First-principles data

[r²SCAN + one-dimensional multiphonon theory with HSE06 coupling] beta-silicon nitride, C_{Si}–C_{Si}, net spin 0 μB at charge 0 and 1 μB at charge -1, in a metastable form at charge 0 (remark: one charge is never the lowest (negative U); the pair isn't bound at some charges; other routes probably dominate; such values missed their lab check badly, and real capture can be far faster): σ_n (direct multiphonon, 300 K, q = 0) = 2.4e-21 cm², hole capture cross-section σ_p at room temperature via direct multiphonon emission, defect charge q = -1 before capture = 4.6e-18 cm²